Calculated properties

Task: estimate the HSE06+D3(BJ) result for PtSSe [P3m1] (P = 6 GPa).
Answer: N(E) within ~0.4 eV of EF 0.135 states/eV per atom

Task: estimate the EAM (force field) result for TaFePtPd [I-4m2] (biaxially strained by +2% in the (001) plane) (remark: doubtful: it relaxed to a cell whose proportions differ from the given one's by over 8%).
Answer: E(ε) − E(0) 2.826 meV atom⁻¹ and direction-averaged in-plane stress σip (positive for tension) 1.394 GPa

Q: What does r2SCAN give for Cu3Sn4 [C2/m] (using the Au3Sn4 cell parameters) (remark: without LO-TO splitting)?
A: The highest phonon wavenumber at q = 0 (without LO–TO splitting) is 123 cm-1.

Task: estimate the PBEsol result for CaNbSbO6 [Cm].
Answer: calculated band gap 2.9 eV